{"compound": "indium gallium oxide (amorphous, 1 In per 1 Ga)", "system": "O atom (of a hydroxyl; neighbours Ga at 1.88 Å (which has 4 O), Ga at 2.12 Å (5 O), In at 2.39 Å (6 O); H at 0.999 Å; 1.0 Å from the defect) at interstitial H (charge +1; as a hydroxyl; nearest metals Ga at 2.3 Å, Ga at 2.3 Å, Ga at 2.5 Å, Ga at 2.9 Å and In at 3.2 Å), broadening of 1 eV, energy axis shifted so the ZnO peak matches experiment", "method": "r2SCAN with half a core hole", "remark": "such values missed their lab check; a learned potential made the glass", "O K-edge absorption threshold (taken at a cross-section of 0.25 Mb) [eV]": 533.97, "O K-edge absorption centroid position in the 528–548 eV window [eV]": 540.56, "position of the 1st of 3 absorption peaks at the O K edge [eV]": 535.6, "O K-edge absorption peak energy (2nd of 3 peaks) [eV]": 538.7, "O K-edge photoabsorption peak location (no. 3 of 3) [eV]": 540.7}
{"compound": "low-density amorphous InGaZnO4 (5.53 g/cm³)", "system": "O atom (neighbours Ga at 1.80 Å (which has 3 O), Zn at 2.20 Å (5 O), In at 2.22 Å (5 O), In at 2.40 Å (6 O); 2.51 Å from the defect) at an O vacancy (charge +2; the missing O was bonded to 2 In, 1 Ga and 1 Zn; nearest metals Ga at 2.2 Å, In at 2.3 Å, In at 2.6 Å, Zn at 3.7 Å and Zn at 3.7 Å), broadening of 1 eV, energy axis shifted so the ZnO peak matches experiment", "method": "r2SCAN with a full core hole", "remark": "such values missed their lab check; a learned potential made the glass; includes a lasting rearrangement of the glass", "O K-edge absorption threshold (taken at a cross-section of 0.25 Mb) [eV]": 531.13, "O K-edge absorption centroid position in the 528–548 eV window [eV]": 537.96, "position of the 1st of 2 absorption peaks at the O K edge [eV]": 532.8, "O K-edge absorption peak energy (2nd of 2 peaks) [eV]": 538.0}
{"compound": "In-Ga-Zn oxide (amorphous, 2:1:2 metal atomic ratio)", "system": "O atom (neighbours In at 2.08 Å (which has 5 O), Ga at 2.11 Å (5 O), In at 2.18 Å (5 O), In at 2.25 Å (6 O)), pristine, quenched model 3, 1 eV broadening, energies calibrated against the measured ZnO peak", "method": "r2SCAN with a full core hole", "remark": "such values missed their lab check; a learned potential made the glass", "O K-edge absorption threshold (taken at a cross-section of 0.25 Mb) [eV]": 531.48, "O K-edge absorption centroid position in the 528–548 eV window [eV]": 538.18, "position of the 1st of 2 absorption peaks at the O K edge [eV]": 532.7, "O K-edge absorption peak energy (2nd of 2 peaks) [eV]": 539.8}
{"compound": "In-Ga-Zn oxide (amorphous, 1:3:2 metal atomic ratio)", "system": "O atom (neighbours Zn at 1.89 Å (which has 4 O), Zn at 1.92 Å (4 O), Zn at 2.03 Å (4 O), Ga at 2.07 Å (5 O)), pristine, quenched model 4, 1 eV broadening, energies calibrated against the measured ZnO peak", "method": "r2SCAN with half a core hole", "remark": "such values missed their lab check; a learned potential made the glass", "O K-edge absorption threshold (taken at a cross-section of 0.25 Mb) [eV]": 532.40, "O K-edge absorption centroid position in the 528–548 eV window [eV]": 539.46, "position of the 1st of 2 absorption peaks at the O K edge [eV]": 534.9, "O K-edge absorption peak energy (2nd of 2 peaks) [eV]": 539.7}